PBEsol run on Cd diffusion within the Σ5 symmetric tilt grain boundary with (210) boundary plane and [001] tilt axis in fcc Cu (remark: the same calculation in r2SCAN missed its lab check; may depend on the cell's width) finished: interstitial or interstitialcy Cd defect energy, with the most stable Cd state there as zero = 0.32 eV